Computed values

Crystal	Symmetry	Method	DOS near E_F (about ±0.2 eV) [states/eV per atom]
Ag₆Au₂In	Immm	DFT (LDA)	0.266